First-principles data

Task: estimate the r²SCAN on HSE06 geometries result for an oxygen divacancy in cubic yttrium oxide (Ia-3) (charge +1, spin 1/2, about C2 symmetry, nucleus: O with 4 Y at 2.18 to 2.35 Å, 5.45 Å from the atom with the most spin, mean of 2 alike) (remark: in a test radical the isotropic part was over 25% off the all-electron value).
Answer: Fermi contact hyperfine coupling a_iso of ¹⁷O -6.88 MHz and ¹⁷O dipolar hyperfine coupling T (A∥ = a_iso + 2T) -1.07 MHz

Task: estimate the ωB97X-D3(BJ) result for gaseous Ta(vinyl)F4⁻ (doublet, anion of: tetrafluoro(vinyl)tantalum).
Answer: largest fluorine–tantalum–fluorine bond angle 156 °

Q: What does r²SCAN + Boltzmann transport with a constant mean free path give for HfRuSi (P-62m) (after r2SCAN structural relaxation) (remark: this method missed its lab check; so anisotropic that a polycrystal's value can lie far from the mean)?
A: The Hall carrier concentration nH at 295 K (from the magnitude of the mean RH) is 1.37 ×10²² cm⁻³ and the Hall mobility μH at 295 K per nanometer of mean free path is 2.97 cm² V⁻¹ s⁻¹.

Q: What does HSE06 ΔSCF on r²SCAN+rVV10 geometries give for an O atom (in O3Ru; bonded to Ru, and to Si of the surface) of reacted RuO4 (split into O3Ru (on Ge and Si) and O (on Si)) on H-terminated Si₀.₅Ge₀.₅(100)-(2×1) (one H per dimer atom) (0.82 nm⁻² coverage) (remark: not checked against measurements; one random arrangement of the alloy; other products may be lower)?
A: The chemical shift ΔEb of the oxygen 1s binding energy relative to oxygen bonded to ruthenium in RuO₄ vapour is -4.23 eV.

Q: What does harmonic transition-state theory on RPBE//rev-vdW-DF2 give for AlH(CH₃)₂F* → AlH(CH₃)F* + CH₃* on Al-terminated RuAl(100) (remark: an earlier saddle may be higher)?
A: The log10(kf/s⁻¹) at 200 °C is 7.2, the log10(kf/s⁻¹) at 300 °C is 8.2, the log10(kf/s⁻¹) at 400 °C is 8.8 and the log10 of the reverse rate coefficient in s⁻¹ per surface site at 300 °C, for unit coverages of the reacting species is 5.4.

Q: What does LDA give for polar orthorhombic (Pca21) ZrO2 with Gd on 12.5% of the cation sites and Ta on 12.5% of the cation sites (stress-free, one quasi-random Zr24Gd4Ta4O64 cell) (remark: not checked against measurements)?
A: The a-axis length is 5.226 Å, the lattice constant b is 5.041 Å and the c-axis lattice parameter is 5.057 Å.

Q: What does HSE06 give for a Zr atom occupying a Cu lattice site in cuprite (cuprous oxide) (remark: spin-orbit coupling matters here, and is left out; less sure for a partly filled d or f shell)?
A: The ε(3+/1+) − Ev is 0.66 eV and the Ec − ε(3+/1+) is 1.37 eV.

Q: What does LAK on r²SCAN geometries give for an O atom (bonded to 2 Ga and 1 Zn; 2.13 Å from the defect) at an O vacancy holding two H (charge +2; as one H on metal and a hydroxyl; the missing O was bonded to 2 Ga and 2 Zn; nearest metals Ga at 1.8 Å, Zn at 2.6 Å, Zn at 2.9 Å, Ga at 3.0 Å and Zn at 3.1 Å) in a-Ga-Zn-O (cation ratio Ga:Zn = 1:1) (remark: such values missed their lab check; a learned potential made the glass)?
A: The ¹⁷O quadrupole coupling constant (C_Q) is 3.83 MHz.